## vapor-phase conversion of MoBr4 to Mo(N(CH3)2)Br3 by ligand exchange with SiH3N(CH3)2 (byproduct SiH3Br)
r2SCAN-D4//ωB97X-D3(BJ) results
remark: not checked against measurements; a lower saddle may exist
activation enthalpy at 298 K (from separated reactants, triplet path): 8.5 kJ/mol

## gas-phase protolysis Ir(EtCp)(CO)2 + HCl → IrCl(CO)2 + EtCpH, EtCpH: 1-ethylcyclopentadiene
PBE0-D3(BJ)//ωB97X-D3(BJ) results
remark: the same calculation in ωB97M-V missed its lab check on activation energies; a lower saddle may exist
activation enthalpy at 298 K (from separated reactants, singlet path): 106.7 kJ/mol

## gas-phase protolytic ligand exchange between Al(CH3)2Cl and (CH3)2NNH2 forming Al(CH3N(CH3)NH)(CH3)Cl and CH4
ωB97M-V//ωB97X-D3(BJ) results
remark: this method missed its lab check on activation energies
activation enthalpy at 298 K (from separated reactants, singlet path): 10.3 kJ/mol

## gas-phase abstraction channel Cu(iPr-amd) + NH2 → Cu(CH3CH(CH3)NC(CH2)NCH(CH3)CH3) + NH3, iPr-amd: N,N'-diisopropylacetamidinate
PW6B95-D3(BJ)//ωB97X-D3(BJ) results
remark: the same calculation in ωB97M-V missed its lab check on activation energies
activation enthalpy at 298 K (from separated reactants, doublet path): -10.6 kJ/mol

## the gas-phase oxygen transfer TaHCp2 + N2O → TaH(O)Cp2 + N2
r2SCAN-D4//ωB97X-D3(BJ) results
remark: the same calculation in ωB97M-V missed its lab check on activation energies; strong spin-orbit coupling is left out; a far lower saddle may exist
activation enthalpy at 298 K (from separated reactants, triplet path): 28.9 kJ/mol

## gas-phase protolysis Rh(EtCp)(chd) + PH3 → Rh(PH2)(chd) + EtCpH, EtCpH: 1-ethylcyclopentadiene, chd: 1,3-cyclohexadiene
PBE0-D3(BJ)//ωB97X-D3(BJ) results
remark: the same calculation in ωB97M-V missed its lab check on activation energies; the saddle lies below the separated products
activation enthalpy at 298 K (from separated reactants, singlet path): 91.4 kJ/mol

## Ni(dmap)2 + CH3 → Ni(CH3N(CH2)CH2CH(CH3)O)(dmap) + CH4 in the gas phase, dmap: 1-dimethylamino-2-propoxide
ωB97M-V//ωB97X-D3(BJ) results
remark: this method missed its lab check on activation energies; spin-contaminated
activation enthalpy at 298 K (from separated reactants, doublet path): 47.4 kJ/mol

## exchange reaction SiH(CH3)3(g) + GeH4(g) → SiH2(CH3)2(g) + GeH3CH3(g)
PW6B95-D3(BJ)//ωB97X-D3(BJ) results
remark: not checked against measurements
activation enthalpy at 298 K (from separated reactants, singlet path): 312.7 kJ/mol

## gas-phase conversion of W(OH)2Cl3 to W(OH)3Cl2 via protonolysis by H2O with release of HCl
CCSD(T)//ωB97X-D3(BJ) results
remark: the same calculation in ωB97M-V missed its lab check on activation energies; the saddle lies below the separated products; strong spin-orbit coupling is left out; its basis overbinds saddles with such heavy atoms, so the barrier is probably too low
activation enthalpy at 298 K (from separated reactants, doublet path): 4.2 kJ/mol

## gas-phase conversion of SiF4 to SiF3OCH(CH3)2 via protonolysis by CH3CH(CH3)OH with release of HF
PW6B95-D3(BJ)//ωB97X-D3(BJ) results
remark: the same calculation in ωB97M-V missed its lab check on activation energies
activation enthalpy at 298 K (from separated reactants, singlet path): 66.4 kJ/mol

## gas-phase abstraction Si(CH3)3(N(CH3)2) + O → Si(CH3)3(N(CH2)(CH3)) + OH
PBE0-D3(BJ)//ωB97X-D3(BJ) results
remark: the same calculation in ωB97M-V missed its lab check on activation energies
activation enthalpy at 298 K (from separated reactants, triplet path): -21.9 kJ/mol

## gas-phase protolytic ligand exchange between RuF5 and HN(CH3)2 forming Ru(N(CH3)2)F4 and HF
PW6B95-D3(BJ)//ωB97X-D3(BJ) results
remark: the same calculation in ωB97M-V missed its lab check on activation energies; spin-contaminated
activation enthalpy at 298 K (from separated reactants, doublet path): -56.2 kJ/mol